LAK on r2SCAN geometries run on low-density a-InGaZnO4 model with ρ = 4.75 g·cm⁻³, Ga atom (neighbours O at 1.85, 1.87 and 1.90 Å; nearest metal Ga at 3.23 Å; 2.91 Å from the defect) with the most spin in its sphere at an O vacancy holding one H (charge 0; as H on metal; the missing O was bonded to 2 In, 1 Ga and 1 Zn; nearest metals In at 1.9 Å, In at 2.5 Å, Zn at 2.6 Å, Ga at 2.9 Å and Zn at 3.4 Å) (remark: not checked against measurements; a learned potential made the glass; it may ionize in a larger cell; the isotropic part lacks core polarization; this form is never the stable one in HSE06) finished: isotropic hyperfine coupling a_iso of gallium-69 = 2609 MHz, ⁶⁹Ga hyperfine tensor principal component with the smallest absolute value = 2553 MHz, ⁶⁹Ga hyperfine tensor eigenvalue of second-largest magnitude = 2554 MHz, ⁶⁹Ga hyperfine coupling A_zz (largest-magnitude principal value) = 2721 MHz
r2SCAN run on amorphous Ga-Zn mixed oxide with a molar Ga-to-Zn ratio of 5:1, Ga atom (neighbours O at 1.88, 1.92, 2.00, 2.01 and 2.03 Å; nearest metal Ga at 2.85 Å; 4.36 Å from the defect) at an O vacancy with two H 2.3 and 2.4 Å away (charge +1; as H2; the missing O was bonded to 3 Ga; the metals nearest to the vacant site are Ga at 1.7 Å, Ga at 2.6 Å, Ga at 2.8 Å, Ga at 2.9 Å and Ga at 3.4 Å) (remark: not checked against measurements; a learned potential made the glass; this method's Ga and In couplings were 30 to 70% too small in two measured radicals; the isotropic part lacks core polarization; this form is never the stable one in HSE06) finished: isotropic hyperfine coupling a_iso of gallium-69 = 81.8 MHz, ⁶⁹Ga hyperfine tensor principal component with the smallest absolute value = 79.3 MHz, ⁶⁹Ga hyperfine tensor eigenvalue of second-largest magnitude = 79.4 MHz, ⁶⁹Ga hyperfine coupling A_zz (largest-magnitude principal value) = 86.7 MHz